Simulation summary

Within GGA-PBEsol, oxygen atoms inserted at random interstitial positions in Co in P63/mmc (defect-to-lattice-site ratio 3.1:100, initial spin moments aligned parallel) is found to have a minimum interatomic distance r_min for O-O pairs of 4.30 Å, a closest O···Co contact of 1.86 Å and a minimum interatomic distance r_min for Co-Co pairs of 2.26 Å.

Oxygen atoms inserted at random interstitial positions in TiSi in Pnma (defect-to-lattice-site ratio 12.0:100) was studied in GGA-PBEsol (remark: a cell changed shape, which a film might not allow), where its minimum interatomic distance r_min for O-O pairs equals 2.45 Å, its closest O···Si contact equals 1.67 Å, its closest O···Ti contact equals 1.94 Å, its minimum interatomic distance r_min for Si-Si pairs equals 2.24 Å, its closest Si···Ti contact equals 2.45 Å and its minimum interatomic distance r_min for Ti-Ti pairs equals 2.96 Å.